DFT results

With r²SCAN, we obtain for tetragonal Ca2LaSn [P4/mmm] an orbital-resolved DOS at EF for Ca 3d (eV⁻¹ per Ca atom) of 0.31, an orbital-resolved DOS at EF for La 5d (eV⁻¹ per La atom) of 1.05, an orbital-resolved DOS at EF for La 4f (eV⁻¹ per La atom) of 0.079, an orbital-resolved DOS at EF for Sn 5s (eV⁻¹ per Sn atom) of 0.004 and an orbital-resolved DOS at EF for Sn 5p (eV⁻¹ per Sn atom) of 0.15.
With r²SCAN, we obtain for rhombohedral CaSc2Au4Al [R-3m] a shortest Au–Al distance of 2.63 Å, a shortest Sc–Au distance of 2.79 Å and a shortest Ca–Au distance of 3.10 Å.